DFT results

GFN1-xTB (tight binding) run on Si7 Sn1 (space group P3m1, no. 156), lattice fixed to that of GeSi7 finished: lowest zone-centre optic mode frequency (negative when imaginary) = 37.54 cm⁻¹